AlFe$_6$Ge (space group P4/mmm) was studied in DFT (r2SCAN), where its formation enthalpy equals -0.10 eV per atom. Ca2TiSiO6 (space group Fm-3m) was studied in AFQMC on cohesion (with the RPA's size correction), where its cohesive energy from auxiliary-field quantum Monte Carlo equals 6.26 eV per atom and its relative correlation contribution to the cohesive energy equals 36 %. The (210) surface of epsilon-Ti2N (space group P42/mnm) was studied in DFT (r2SCAN), where its surface energy per unit area equals 2.41 J m⁻². Ag$_9$Al$_2$K (space group I4$_1$/amd) was studied in DFT (r2SCAN), where its formation enthalpy equals -0.01 eV per atom. Within r2SCAN+rVV10, cubic potassium hexachlorostannate is found to have a density ρ of 2.82 g/cm³, an energy above the lowest-energy combination of other phases of 6 meV per atom and a cohesive energy of the solid of 3.25 eV per atom. In experiments on it, the density is 2.71 g/cm³ (cubic). CuO$_8$V$_3$ (space group P$\bar{1}$) was studied in r2SCAN+U, where its spin-spiral stabilization energy relative to the most stable collinear configuration equals 0.0 meV per magnetic atom, its portion of the energy cost of twisting the magnetic order offset by frustrated couplings equals 5 %, its deviation from collinearity of the nearest mutually rotated spins in the spin spiral equals 0.00 deg and its spin rotation per unit length along the spiral propagation direction equals 0 ° per nm. Na2AgAs (space group Cmcm) was studied in hybrid DFT (HSE06), where its computed band gap E$_g$ equals 1.24 eV. N$_4$YZr$_3$ (space group Cmmm) was studied in DFT (r2SCAN), where its volume equals 12.6 Å3/atom.